According to PBE, In₂AlP₃ (I4̄m2) has an elastic constant C13 of 50.86 GPa, an elastic constant C33 of 97.26 GPa, an elastic constant C44 of 46.29 GPa, a Poisson's ratio (Hill average) of 0.273, a Vickers hardness (empirical estimate) of 5.394 GPa and a longitudinal speed of sound in a polycrystal of 5.374 km/s.
According to PBEsol, CoAgCu₂Al₆ (P3m1) (uniaxially strained by -1.6% along [0001]) has a volume of 14.7 Å³ per atom.
At the LDA level, ZrMoN₂ (C2/m) (+0.8% (001) biaxial strain) (remark: doubtful: the average over energy may be far from the value at the Fermi level itself, and can even change the other way) shows a density of states within about 0.4 eV of the Fermi level of 0.393 states/eV per atom.
At the PET-OMat-S (machine-learned potential) level, Ge₅Se₄Te (C2/m) shows a bulk modulus of 48 GPa.
At the PBEsol level, CaMnB₄C₄ (P4/m) shows a formation energy of 0.05 eV per atom.
At the r2SCAN level, CuBiO₂ (P4mm) shows a formation energy of -0.76 eV per atom.
According to revPBE, T′-La₄Ni₃O₈ (+2% (001) biaxial strain) has a magnetic moment of 0.13 μB per atom.
At the PET-OMat-S (machine-learned potential) level, TiNbH₄ (R3̄m) (remark: without LO-TO splitting) shows a highest zone-center phonon of 1327 cm⁻¹.